First-principles data

Compound; Symmetry; Case; Functional; Remark; Result
W(111) (Pm-3n) on a cubic Ge(111) substrate; -; -; r²SCAN+rVV10; -; "shortest film–substrate distance 2.54 angstrom; interfacial dipole -0.495 eV"
Im-3m K(100) on Fm-3m ThP(100); -; -; r²SCAN+rVV10; -; "ideal work of separation (W_sep) 0.390 J/m2; shortest film–substrate distance 3.22 angstrom; contact potential difference -0.657 eV"
InGaAs₂(001)/Mo interface; -; -; r2SCAN meta-GGA; -; energy per unit interface area 1.19 J/m2
Ca₂Hf₃O₈; C2/m, #12; -; HSE06 hybrid DFT; -; theoretical VBM–CBM gap 5.8 eV
β-Al0.5In0.25Ga1.25O3/β-Al0.5Ga1.5O3 on β-Ga2O3(−201); -; -; a dielectric-dependent hybrid + spin-orbit coupling; -; "ΔEc (β-Al₀.₅Ga₁.₅O₃ relative to β-Al₀.₅In₀.₂₅Ga₁.₂₅O₃) 0.0614 eV; theoretical energy gap of β-Al₀.₅In₀.₂₅Ga₁.₂₅O₃ 5.18 eV; theoretical energy gap of β-Al₀.₅Ga₁.₅O₃ 5.41 eV"
Ta₃CoB₅; Amm2, #38; (106) face; r2SCAN meta-GGA; -; γ_surf 2.5 J/m2
Fd-3m TiW(100) [bcc (100)] on Fm-3m KBr(100); -; -; r²SCAN+rVV10; this method failed a lab check: work of separation; ideal work of separation (W_sep) 0.621 J/m2
Fm-3m LiCl(100) on Pnma GeS(100); -; -; r²SCAN+rVV10 with HSE06 band edges; -; "ΔEv (LiCl relative to GeS) -2.61 eV; ΔEc (LiCl relative to GeS) 3.60 eV"